{"compound": "Sc8Fe2In3Ga3", "space_group": "I4/mmm", "method": "r2SCAN+rVV10", "volume [Å³/atom]": 19}